According to DFT-PBEsol, the (100) surface of Ba8Ca (I4/mmm) (12.8 Å film) (remark: doubtful: the cells may differ in a second way, such as a distortion that only some of them made, so their differences needn't come from the stated change) has a density of states within about 0.2 eV of the Fermi level of 1.951 states/eV per atom. At the DFT (r2SCAN) level, SrPtCuAs$_{2}$(100) surface (P4/nmm) (8.7 Å film) shows a surface energy of 0.8 J/m2. At the DFT (r2SCAN) level, K$_{2}$OsRuO$_{6}$ (R-3m) (remark: doubtful) shows a volume of 12 Å³/atom. According to r2SCAN+D3(BJ), SnVPtS$_{6}$ (Cm) has a net moment of 0.1 μB/atom. At the PBEsol+DMFT level, Al substituting for Mn in Heusler Co2MnGa (Fm-3m) (1 in 8) shows a largest lasting moment of a d shell in the paramagnet of 3.250 μB and a largest instantaneous moment of a d shell of 3.471 μB. According to DFT (r2SCAN), Ta$_{4}$V$_{3}$C$_{7}$ (R-3m) has an energy of formation of -0.6 eV/atom. At the hybrid DFT (HSE06) level, a neutral Ga-on-Zn antisite (site 3 of 3) in ScZn3GaO6 (R3m) (33-atom cell) shows a theoretical gap between filled and empty levels of 0.000 eV. At the HSE12s level, Sr$_{2}$Au$_{4}$AgZn$_{3}$ (C222) shows a density of states within about 0.4 eV of the Fermi level of 0.335 states/eV per atom. According to DFT-PBEsol, the (100) surface of HfTaAu (P4/nmm) (6.9 Å film) has a surface energy of 2.4 J/m2. At the DFT (r2SCAN) level, LiEuPSe$_{4}$ (Ama2) shows a density of states within about 0.4 eV of the Fermi level of 1.196 states/eV per atom, a spin polarisation near the Fermi level of 98.03 % and a largest spin moment on one atom of 6.893 μB. According to hybrid DFT (HSE06), a neutral $\mathrm{v_{Ga}}$ center (site 6 of 6) in Ga$_{6}$AlAsSb$_{6}$ (R3m) (42-atom cell) has a density of states within about 0.4 eV of the Fermi level of 0.159 states/eV per atom. According to HSE06+D3, a sheet of SnPtO4 (C2/m) (2 layers) has an electron affinity of 4.8 eV. According to DFT-PBEsol, a $\mathrm{Cu_{Mg}}$ center in bridgmanite (MgSiO$_{3}$) (1 in 8) has a net spin moment of the cell of 1 μB and a largest spin moment on one atom of 0.607 μB. At the DFT-PBEsol level, a $\mathrm{Ag_{Zn}}$ center (site 3 of 3) in Ca$_{2}$Zn$_{4}$Ga$_{3}$Si (P-4m2) (1 in 12) shows a substitution energy of 0.1 eV. At the DFT (r2SCAN) level, Fe2Sn3Pb (Fmm2) shows a density of states within about 0.4 eV of the Fermi level of 0.579 states/eV per atom, a spin polarisation near the Fermi level of -28.67 % and a largest spin moment on one atom of 2.644 μB. As measured, undoped Mg2Si (antifluorite, Fm-3m) has a band gap of 0.77 eV (0 K, indirect). According to mTASK, As substituting for Mg in Mg2Si (Fm-3m) (1 in 32) has a theoretical widest gap near the Fermi level of 0.653 eV and a theoretical gap between filled and empty levels of 0.000 eV. According to DFT (r2SCAN), a neutral $\mathrm{v_{S}}$ center in Mo$_{3}$InS$_{3}$ (P6$_{3}$/m) (28-atom cell, from the pure elements) has a defect formation energy of 3.4 eV. According to PET-OMat-S+D3(BJ) (machine-learned potential), a neutral $\mathrm{v_{Y}}$ center (site 2 of 2) in Y$_{2}$Sc$_{2}$GaN$_{5}$ (R3m) (30-atom cell, from the pure elements) has a defect formation energy of 8.6 eV. At the DFT-PBEsol level, CuInSnTe$_{3}$Se (P1) shows an energy of mixing from CuInSnTe4 and CuInSnSe4 in the I-4 structure of 6.029 meV/atom. At the r2SCAN+D3(BJ) level, a neutral $\mathrm{Al_{Se}}$ center (site 2 of 2) in CaAl$_{2}$Se$_{4}$ (Cccm) (28-atom cell) shows a net spin moment of the cell of 1 μB and a largest spin moment on one atom of 0.218 μB. At the DFT-PBEsol level, a neutral $\mathrm{H_{i}}$ center in In$_{2}$Ga$_{5}$As$_{6}$Sb (Cm) (42-atom cell) (remark: doubtful) shows a net spin moment of the cell of 0.340 μB and a largest spin moment on one atom of 0.016 μB. According to HSE12s, Ti$_{4}$AlSiN$_{2}$(11-20) surface (P-6m2) (7.4 Å film) has a density of states within about 0.2 eV of the Fermi level of 0.431 states/eV per atom. According to DFT-PBEsol, a neutral $\mathrm{Ga_{Sn}}$ center in Ag$_{2}$GaSnSe$_{4}$ (I-4) (40-atom cell, from the pure elements) has a defect formation energy of -1.0 eV. At the DFT-PBEsol level, a $\mathrm{Ga_{In}}$ center in Fe$_{7}$InN$_{2}$ (Fm-3m) (1 in 4) shows a density of states within about 0.4 eV of the Fermi level of 1.109 states/eV per atom, a spin polarisation near the Fermi level of -24.89 %, a net spin moment of the cell of 44.49 μB and a largest spin moment on one atom of 3.032 μB.